HISS run on interstitial hydrogen close to the interface of a HfO2/SiO2 bilayer on (001)-oriented Si0.75Ge0.25 biaxially strained to the Si lattice constant, 0.4 Å into the Si0.75Ge0.25 from interface 4, the lower (001) face of Si0.75Ge0.25 against SiO2, bonded to 2 Si at charge +1, bonded to 1 Si at charge -1, Fermi level at the VBM of Si0.75Ge0.25, against H2 molecules (remark: one site in one model; its depth differs with its charge; not checked against measurements) finished: formation energy (charge -1) = 0.67 eV
r2SCAN+rVV10//rev-vdW-DF2 run on CH3CH2CHC* on Rh(111) (remark: the same calculation in rev-vdW-DF2 missed its lab check; the slab's lower magnetic state isn't used) finished: formation energy (against CH4(g) and H2(g)) = 2.71 eV
r2SCAN+rVV10//rev-vdW-DF2 run on Mo(cyclo[C(CHCH3)CHCHCHCHCH]) adsorbed on Mo(111) (remark: the same calculation in rev-vdW-DF2 missed its lab check) finished: formation energy (against Mo(s), CH4(g) and H2(g)) = 6.28 eV
r²SCAN run on interstitial O in amorphous In-Ga-Zn oxide (In:Ga:Zn = 1:2:1), at a site where it rests at charge 0 as a peroxide ion, with O bonded to Ga at 1.93 Å, Zn at 2.11 Å, and O bonded to Ga at 1.93 Å, In at 2.23 Å, Fermi level at the conduction band minimum, against ½O2 (remark: a learned potential made the glass; not checked against measurements, and a related check on crystals missed; one site in one model) finished: formation energy (charge 0) = 0.99 eV, formation energy (charge -2) = -0.87 eV